Computed values

| compound | system | functional | remark | result |
|---|---|---|---|---|
| bare Ta(110) | Cl atom (in BCl2; bonded to B) of the adsorbed product of the step BCl3 → BCl2* + Cl*, coverage 0.81 per nm² | RPBE ΔSCF on r2SCAN+rVV10 geometries | not checked against measurements; the product may have lower forms | BE(Cl 2p3/2) + Φ(adsorbate-free surface) − BE(Cl 2p3/2, Cl bonded to B in BCl₃ gas) -3.01 eV |
| clean GaAs(110) surface | Cl atom (bonded to Ta; one of 5 alike) of intact adsorbed TaCl5, coverage 0.74 per nm² | PBEsol ΔSCF on r2SCAN+rVV10 geometries | not checked against measurements; less sure, as electrons probably drifted into a level that the hole pulls down | core-level Cl 2p3/2 binding-energy shift relative to Cl bonded to Ta in gaseous TaCl₅, a mean over 5 such atoms -2.03 eV |
| O(2×2)/Ru(0001) surface with hcp-site O at 1/4 ML coverage | Cl atom (bonded to Ge; one of 3 alike) of intact adsorbed GeCl4, coverage 0.99 per nm² | RPBE ΔSCF on r2SCAN+rVV10 geometries | not checked against measurements; at best metastable, as a reacted form is lower | BE(Cl 2p3/2) + Φ(adsorbate-free surface) − BE(Cl 2p3/2, Cl bonded to Ge in GeCl₄ gas) -2.21 eV |
| clean NiSi(010) (Pnma setting, b the shortest axis) | Cl atom (bonded to In, and to Ni of the surface) of intact adsorbed InCl3, coverage 0.89 per nm² | RPBE ΔSCF on r2SCAN+rVV10 geometries | not checked against measurements; the thin slab distorts; the surface is metastable, as it has a lower form; partly dissociated, with a bond stretched by over 18%; at best metastable, as a reacted form is lower | BE(Cl 2p3/2) + Φ(adsorbate-free surface) − BE(Cl 2p3/2, Cl bonded to In in InCl₃ gas) -3.04 eV |
| hydroxylated (1̄11) face of monoclinic-phase HfO₂ bearing 2.3 terminal and 2.3 bridging OH groups per square nanometer | Cl atom (in Cl3Ge; bonded to Ge) of reacted GeCl4 (split into Cl3Ge (on Hf and O) and Cl (on Hf)), coverage 0.76 per nm² | r2SCAN ΔSCF on r2SCAN+rVV10 geometries | not checked against measurements; other products may be lower | EB(Cl 2p3/2) − EB(Cl 2p3/2, Cl bonded to Ge in GeCl₄ gas) -2.86 eV; initial-state component of the Cl 2p3/2 binding energy shift with respect to Cl bound to Ge in gaseous GeCl₄ -1.61 eV; final-state effect on the Cl 2p3/2 core-electron binding energy shift from Cl bonded to Ge in gaseous GeCl₄ -1.25 eV |
| clean GaN(101̄0) surface | Cl atom (bonded to Ga of the surface) of reacted HCl (split into Cl (on Ga) and H (on N)), coverage 1.01 per nm² | r2SCAN ΔSCF on r2SCAN+rVV10 geometries | not checked against measurements; other products may be lower | EB(Cl 2p3/2) − EB(Cl 2p3/2, Cl bonded to H in HCl gas) -4.04 eV; initial-state component of the Cl 2p3/2 binding energy shift with respect to Cl bound to H in gaseous HCl -1.37 eV; final-state effect on the Cl 2p3/2 core-electron binding energy shift from Cl bonded to H in gaseous HCl -2.67 eV |
| bare Al(111) | Cl atom (in Cl4Ta; bonded to Ta; one of 2 alike) of the adsorbed product of the step TaCl5 → TaCl4* + Cl*, coverage 0.91 per nm² | RPBE ΔSCF on r2SCAN+rVV10 geometries | not checked against measurements; the product may have lower forms | ΔEB(Cl 2p3/2) + Φ(adsorbate-free surface), relative to the average over 5 Cl bonded to Ta in gaseous TaCl₅ -3.42 eV |
| bare Cu(100) slab | Cl atom (bonded to 4 Cu of the surface) of reacted SiHCl3 (split into Cl2HSi (on Cu) and Cl (on Cu)), coverage 0.99 per nm² | PBEsol ΔSCF on r2SCAN+rVV10 geometries | not checked against measurements; other products may be lower | BE(Cl 2p3/2) + Φ(adsorbate-free surface) − BE(Cl 2p3/2, Cl bonded to Si in SiHCl₃ gas) -3.22 eV |
| bare W(110) slab | Cl atom (bonded to 3 W of the surface) of the adsorbed product of the step TiCl4 → TiCl3* + Cl*, coverage 0.88 per nm² | r2SCAN ΔSCF on r2SCAN+rVV10 geometries | not checked against measurements; the product may have lower forms | BE(Cl 2p3/2) + Φ(adsorbate-free surface) − BE(Cl 2p3/2, Cl bonded to Ti in TiCl₄ gas) -1.54 eV; Cl 2p3/2 BE shift, initial-state part (adsorbate-free surface WF added, reference: Cl bonded to Ti in gas-phase TiCl₄) 1.19 eV; Cl 2p3/2 BE shift due to final-state effects, referenced to Cl bound to Ti in TiCl₄ vapor (WF of the adsorbate-free surface added to the BE) -2.73 eV |
| (101̄0) surface of AlN with one NH₂ group bound to each outermost aluminum atom and one hydrogen atom to each outermost nitrogen atom | Cl atom (bonded to Ti; one of 4 alike) of intact adsorbed TiCl4, coverage 1.08 per nm² | PBEsol ΔSCF on r2SCAN+rVV10 geometries | not checked against measurements | EB(Cl 2p3/2) − EB(Cl 2p3/2, Cl bonded to Ti in TiCl₄ gas) -3.65 eV |
| a-Ta₂O₅ (4.7 OH/nm²) | Cl atom (bonded to Hf, and to Ta of the surface) of intact adsorbed HfCl4, coverage 0.79 per nm² | PBEsol ΔSCF on r2SCAN+rVV10 geometries | not checked against measurements; one small patch, and a learned potential made the glass; the surface is metastable, as it has a lower form | EB(Cl 2p3/2) − EB(Cl 2p3/2, Cl bonded to Hf in HfCl₄ gas) -2.83 eV |
| clean InP(110) surface | Cl atom (bonded to Mo; Cl-Mo 2.42 Å) of intact adsorbed MoO2Cl2, coverage 0.68 per nm² | PBEsol ΔSCF on r2SCAN+rVV10 geometries | not checked against measurements; less sure, as electrons probably drifted into a level that the hole pulls down | EB(Cl 2p3/2) − EB(Cl 2p3/2, Cl bonded to Mo in MoO₂Cl₂ gas) -3.46 eV |
| Si₀.₅Ge₀.₅(100)-p(2×2) (clean, asymmetric-dimer model) | Cl atom (in Cl3Si; bonded to Si; one of 3 alike) of reacted SiCl4 (split into Cl3Si (on Ge) and Cl (on Si)), coverage 0.82 per nm² | HSE06 ΔSCF on r2SCAN+rVV10 geometries | not checked against measurements; one random arrangement of the alloy; other products may be lower | EB(Cl 2p3/2) − EB(Cl 2p3/2, Cl bonded to Si in SiCl₄ gas) -2.02 eV |
| hydroxylated wurtzite ZnO(0001), with 5.6 bridging OH per nm² | Cl atom (bonded to Al) of intact adsorbed AlCl3, coverage 0.92 per nm² | r2SCAN ΔSCF on r2SCAN+rVV10 geometries | not checked against measurements; the slab has an unscreened polarization field; partly dissociated, with a bond stretched by over 18%; at best metastable, as a reacted form is lower; a bond of the surface opens | EB(Cl 2p3/2) − EB(Cl 2p3/2, Cl bonded to Al in AlCl₃ gas) -4.66 eV; initial-state component of the Cl 2p3/2 binding energy shift with respect to Cl bound to Al in gaseous AlCl₃ -3.57 eV; final-state effect on the Cl 2p3/2 core-electron binding energy shift from Cl bonded to Al in gaseous AlCl₃ -1.09 eV |
| bare Rh(111) | Cl atom (in Cl4Ta; bonded to Ta) of the adsorbed product of the step TaCl5 → TaCl4* + Cl*, coverage 1.01 per nm² | PBEsol ΔSCF on r2SCAN+rVV10 geometries | not checked against measurements; the product may have lower forms | ΔEB(Cl 2p3/2) + Φ(adsorbate-free surface), relative to the average over 5 Cl bonded to Ta in gaseous TaCl₅ -2.30 eV |
| clean Cu₂O(111) surface | Cl atom (bonded to 2 Cu of the surface; one of 2 alike) of reacted Si2Cl6 (split into Cl4Si2 (on Cu and O) and 2 × Cl (on Cu)), coverage 0.81 per nm² | HSE06 ΔSCF on r2SCAN+rVV10 geometries | not checked against measurements; another termination may be more stable; the surface is metastable, as it has a lower form; other products may be lower | EB(Cl 2p3/2) − EB(Cl 2p3/2, Cl bonded to Si in Si₂Cl₆ gas) -3.57 eV |
| α-cristobalite SiO2(101) with 4.9 single silanols per nm² | Cl atom (in Cl2H2O2W; bonded to W) of the adsorbed product of the step O-WCl3(OH)* + H2O → O-WCl2(OH)2* + HCl (earlier: WCl5 binds at O-H and loses Cl as HCl, then H2O replaces the grafted group's Cl with OH, releasing HCl), coverage 0.61 per nm² | HSE06 ΔSCF on r2SCAN+rVV10 geometries | not checked against measurements; the product may have lower forms | EB(Cl 2p3/2) − EB(Cl 2p3/2, Cl bonded to H in HCl gas) -2.50 eV |